Simulation summary

Calculations on Y on La's site next to a vacancy of O in hexagonal La2O3 [P-3m1] (charge -1, spin 1/2, on the O site with 6 La at a mean 2.73 Å, about C1 symmetry, nucleus: La with 7 O at 2.31 to 2.77 Å, 3.96 Å from the atom with the most spin) with DD-PBE0 on HSE06 geometries (remark: this charge is never the stable one; the defect's images may have set the spin's place) yield an atomic spin population (Voronoi partitioning) of 0.006 electrons.

Calculations on a substitutional Al impurity at the Ge site adjacent to a vacant O site in alpha-quartz GeO₂ (charge 0, spin 1/2, about C1 symmetry, nucleus: Al with 4 O at 1.69 to 1.97 Å, part of the defect, 4.35 Å from the atom with the most spin) with PBEsol on HSE06 geometries yield a ²⁷Al nuclear quadrupole coupling constant (NQCC) of 16.6 MHz and an atomic spin population (Voronoi partitioning) of 0.002 electrons.

With optB88-vdW//rev-vdW-DF2, we obtain for the reaction Co(CO)3(NO)* → Co(CO)2(NO)* + CO* on Al/Co-terminated CoAl(110) precovered with 2.2 CH3CH(CH2)CH3 per nm² (0.91 nm² cell) (remark: the same calculation in rev-vdW-DF2 missed its lab check on clean surfaces' barriers; any barrier to entering the layer is left out; the saddle is mainly another motion than the bond's breaking) a transition-state energy referenced to the vapor-phase reactant of -2.96 eV.

Calculations on Al on Ti's site next to F on O's site in tetragonal SrTiO3 [I4/mcm] (charge +1, spin 1/2, on the O site with 4 Sr and 2 Ti at a mean 2.49 Å, about C1 symmetry, nucleus: Ti with 6 O at 1.85 to 2.18 Å, 2.18 Å from the atom with the most spin) with r2SCAN on HSE06 geometries (remark: some of the distortion may be the host's own) yield a nuclear quadrupole coupling constant CQ of ⁴⁷Ti of 20.2 MHz and an atomic spin population (Voronoi partitioning) of -0.010 electrons.

With r2SCAN molecular dynamics, we obtain for the recoil ejection of OH from the surface of hydroxylated wurtzite ZnO(0001), with 5.6 bridging OH per nm² (kick along the outward normal to the group OH as a whole, which has 3 O-Zn bonds to the surface and whose O lies 0.96 Å below the highest atom, 1.08 nm² cell at 0 K, one trajectory after a recoil of 4.499 eV) a peak force opposing OH ejection of 2.18 eV/Å, a vertical displacement of OH at maximum force of 0.63 angstrom, a polar angle of the OH flight direction upon escape from the surface of 2 °, an E_trans,∥(OH) on clearing the surface of 0.00 eV, a rovibrational kinetic energy of OH as it clears the surface of 0.06 eV and a kinetic energy of the substrate when the OH group clears the surface of 0.44 eV.

Calculations on the oxidation of the Si–Si bond in the silicon cluster model SiH₂(SiH₃)-SiH₃ by HO₂⁻ in aqueous solution (no additional explicit water molecules, 1 M etchant, stepwise oxidation) with PBE0-D3(BJ)/SMD//B3LYP-D4 (remark: this method missed its lab check; the change with temperature is unreliable; with so few waters the barrier may be far off) yield a common logarithm of the transition-state theory (TST) rate per bond per second in 1 molar etchant at 80 °C of 7.2.

With harmonic transition-state theory on RPBE//rev-vdW-DF2, we obtain for the reaction Ir(hfac)(CO)2* → Ir(CO)2* + hfac* on Ir(211) precovered with 7.7 O per nm² (1.82 nm² cell, hfac: hexafluoroacetylacetonate) (remark: may be too fast, as any rise to the separated fragments isn't counted) a log10 of the reactive sticking probability at 300 °C, assuming no blocking by the layer of -24.6.

Calculations on diffusion of the interstitial F along the Σ11 (113)[1-10] symmetric tilt grain boundary in fluorite NiSi2 with RPBE (remark: not checked against measurements; some host atoms leave their sites in the lowest form) yield an E_seg relative to the same defect in bulk NiSi₂ (negative = bound) of -2.24 eV.

With ωB97M-V//ωB97X-D3(BJ), we obtain for the oxo-transfer reaction RuCl₄ + N₂O → RuOCl₄ + N₂ in the gas phase (remark: this method missed its lab check on activation energies; a ground state's spin is unsure; spin-contaminated; a far lower saddle may exist) an enthalpic barrier at 298 K from infinitely separated reactants along the singlet reaction path of 174.8 kJ/mol.

With r2SCAN+rVV10, we obtain for ZnEt2 adsorbed on fluorinated α-Al2O3(0001), with 5.1 terminal F and 5.1 bridging F per nm² (coverage 0.73 per nm², reacted: split into ZnC2H5 (on F) and C2H5 (on Al), 1 Zn-C bond opened) (remark: not checked against measurements; other products may be lower) an E_ads for reactive adsorption from the gas phase (negative if exothermic) of -1.47 eV.

With RPBE at r2SCAN's lattice, we obtain for a substitutional In impurity at the Ga site adjacent to a substitutional Si impurity at the Ga site in wurtzite GaN [P6₃mc] (charge +1, C1 symmetry, local vibrational mode: the highest of 7, mainly a stretch of N-Si) a harmonic frequency of 806 1/cm.

Calculations on the band of the bend of NH bonded to Hf and N (the lower in wavenumber of 2 such; one mode per cell) at the reacting site after the step O-HfCl3* + Me2NNH2 → O-HfCl2(NHNMe2)* + HCl (earlier: HfCl4 binds at O-H and loses Cl as HCl) on SiO₂(101) (α-cristobalite, 4.9 single silanols/nm²) (supercell cross-section 1.6 nm²) with GGA-PBEsol (remark: not checked against measurements; the product may have lower forms; less sure, as it couples to atoms that were held; rough, from few k-points) yield an IR intensity per cell summed over both in-plane directions of 0.1 km/mol.

Calculations on an antiparallel bilayer of MoGe2N4 midway between AbBcBbA BaAcAaB and AbBcBbA CbBaBbC stacking (sites lettered from the bottom, anions in capitals) with optB86b-vdW (remark: not checked against measurements) yield a relative energy with respect to AbBcBbA BaAcAaB stacking of 35.10 meV per unit cell and a vertical distance between the nearest atomic planes of adjacent layers of 2.972 angstrom.

With HSE06 on r2SCAN geometries, we obtain for an In atom (bonded to 5 O; 3.40 Å from the defect) at interstitial H (charge -1; as a hydroxyl; nearest metals Ga at 2.3 Å, Zn at 2.6 Å, In at 2.7 Å, Ga at 2.8 Å and In at 2.8 Å) in a-In–Ga–Zn–O with cation ratio In:Ga:Zn = 3:1:2 (remark: such values missed their lab check, which had only other elements; a learned potential made the glass; it may ionize in a larger cell; metals trap two of the electrons, and in HSE06 such forms are almost never as stable as charge +1) a ¹¹⁵In C_Q of 246 MHz.

With G0W0@ωB97X-D3(BJ)//ωB97X-D3(BJ), we obtain for gaseous RuH2(PF3)3 (name: dihydridotris(trifluorophosphine)ruthenium) (remark: not checked against measurements) a binding energy of occupied level 7, counted from the highest, with levels of like energy grouped of 14.6 eV, a binding energy of occupied level 8, counted from the highest, with levels of like energy grouped of 16.1 eV, a binding energy of occupied level 9, counted from the highest, with levels of like energy grouped of 16.5 eV, a binding energy of occupied level 10, counted from the highest, with levels of like energy grouped of 17.6 eV, a binding energy of occupied level 11, counted from the highest, with levels of like energy grouped of 18.7 eV and a binding energy of occupied level 12, counted from the highest, with levels of like energy grouped of 19.1 eV.

With G0W0@ωB97X-D3(BJ)//ωB97X-D3(BJ), we obtain for gaseous PtMe2 (name: dimethylplatinum) (remark: not checked against measurements) a binding energy of occupied level 1, counted from the highest, with levels of like energy grouped of 8.3 eV, a binding energy of occupied level 2, counted from the highest, with levels of like energy grouped of 8.9 eV, a binding energy of occupied level 3, counted from the highest, with levels of like energy grouped of 9.2 eV, a binding energy of occupied level 4, counted from the highest, with levels of like energy grouped of 11.7 eV, a binding energy of occupied level 5, counted from the highest, with levels of like energy grouped of 12.0 eV and a binding energy of occupied level 6, counted from the highest, with levels of like energy grouped of 14.1 eV.